Calculated properties

According to MGGAC, W2Mo2CrN5 (P3m1) (at 5 GPa) has a density of states within about 0.4 eV of the Fermi energy of 0.677 states/eV per atom.
At the DFT-PBEsol level, Pb4GeSi7 (P3m1) (on the lattice of Sn4GeSi7) shows a density of states within about 0.4 eV of the Fermi energy of 0.302 states/eV per atom.
According to DFT-HSE06, TaPt4S6Se4 (P3m1) has a density of states within about 0.4 eV of the Fermi energy of 0.116 states/eV per atom.
At the HISS level, Fe3CoNi12 (P4/mmm) shows a density of states within about 0.4 eV of the Fermi energy of 0.163 states/eV per atom, an electron spin polarization in an energy window around EF of 7.43 % and a largest on-site spin moment of 3.595 μB.
At the HISS level, Fe6Cu3PdNi2 (P4/mmm) (-2.25% biaxial strain in the (001) plane) shows a density of states within about 0.4 eV of the Fermi energy of 0.357 states/eV per atom, an electron spin polarization in an energy window around EF of -43.18 % and a largest on-site spin moment of 3.276 μB.
At the DFT-r2SCAN level, V5B6 (Cmmm) shows a density of states within about 0.4 eV of the Fermi energy of 0.354 states/eV per atom.
At the DFT-r2SCAN level, Ti3NbMn4 (Fmmm) shows a density of states within about 0.4 eV of the Fermi energy of 1.029 states/eV per atom.
According to WC, Ag2PdAu9 (C2/m) has a density of states within about 0.4 eV of the Fermi energy of 0.311 states/eV per atom.